Computed values

compound & symmetry & system & theory & specific surface energy [J m-2] \\
\hline
(011) monoclinic ordered NiGe0.25Si0.75 surface & #11 & spin-unpolarized & r²SCAN & 1.80 \\
(211) CsCl-type HgMn surface & #221 & - & r²SCAN & 0.92 \\